Calculations on Nb$_{2}$PbC (P6$_{3}$/mmc, #194) with PET-OMAD-S (machine-learned potential) yield a c$_{44}$ of 65.53 GPa, a Hill-averaged Poisson ratio of 0.300, a longitudinal sound speed in the polycrystalline material of 4.717 km/s, a speed of sound (shear waves, polycrystal) of 2.523 km/s and a Debye temperature from elastic wave velocities of 331.4 K. Calculations on Zr$_{3}$Se (Cmcm, #63) (uniaxial [010] strain of +4.5%) with r2SCAN yield a length of lattice vector a of 3.669 Å, a unit cell dimension b of 10.78 Å, a lattice constant c of 8.590 Å, a mass per unit volume of 6.894 g/cm³, a mean distance to the closest neighbouring atom of 2.799 Å and a minimum first-shell coordination distance d$_{min}$ of Se of 2.756 Å. With PBEsol, we obtain for Mn4GaGe3 (R3) (+3.6% biaxial strain in the (10-10) plane) a cell volume per atom of 13 A^3/atom. Calculations on Mg$_{4}$CdSnS$_{6}$ (P2/m, #10) with HSE06 yield a mass per unit volume of 3.752 g/cm³, a mean distance to the closest neighbouring atom of 2.634 Å, a length of lattice vector a of 6.526 Å, a unit cell dimension b of 3.772 Å, a lattice constant c of 9.362 Å and a β (conventional cell) of 90.11 degrees. Calculations on Al$_{2}$NbVO$_{8}$ (Pmma, #51) with HSE06 yield a theoretical VBM–CBM gap of 4.6 eV. Calculations on AgCu8 (P-31m) (+1% uniaxial strain along [1-100], other dimensions held) with TM (remark: doubtful: the k-mesh, or the interpolation on it, may be too coarse) yield a density of states within about 0.2 eV of the Fermi energy of 0.273 states/eV per atom. With AM05, we obtain for MgPb$_{3}$S$_{3}$Se (R3m, #160) (biaxially strained by +3% in the (0001) plane) a cell volume per atom of 25 A^3/atom. Calculations on H$_{3}$Te$_{2}$ (P1, #1) with rev-vdW-DF2 yield an electron effective mass m* of 0.45 m₀. Calculations on MnFe$_{2}$SiGe (Pm, #6) with HSE06 (remark: doubtful: it includes the strain energy of another functional's geometry) yield a relative energy vs. P2/m ordering of -1.009 meV per atom. Calculations on NaNbO3 (P4mm) (+5.4% shear strain between [001] and [110]) with LDA yield an electron effective mass m* of 0.46 m₀. Calculations on Sr2HgSn (P4/mmm) (P4/mmm order with 33% unlike pairs) with RPA@r2SCAN yield a relative energy vs. Fm$\bar{3}$m ordering of 102.0 meV per atom. Calculations on CaMg$_{2}$S$_{3}$ (C2/m, #12) with PBEsol yield a ΔH$_{f}$ of -1.7 eV atom⁻¹. With PBEsol, we obtain for NiPt (P2/m, #10) a length of lattice vector a of 6.431 Å, a unit cell dimension b of 2.675 Å, a lattice constant c of 8.983 Å, a mass per unit volume of 16.37 g/cm³, a mean distance to the closest neighbouring atom of 2.550 Å and a β (conventional cell) of 91.65 degrees. With PBEsol, we obtain for Zr$_{4}$AsSe$_{5}$ (C2/m, #12) (biaxially strained by -2.4% in the (001) plane) a density of states within about 0.2 eV of the Fermi energy of 0.358 states/eV per atom, a strain-induced change in total energy of 12.60 meV per atom and a mean biaxial stress (tension positive) of -3.809 GPa. With r2SCAN+rVV10, we obtain for MnAl$_{2}$TiO$_{6}$ (R3, #146) (biaxially strained by -1% in the (0001) plane) (remark: not the ground state) a cell volume per atom of 9 A^3/atom. With PBEsol, we obtain for InBPAs (Pmn2$_{1}$, #31) a cell volume per atom of 19 A^3/atom.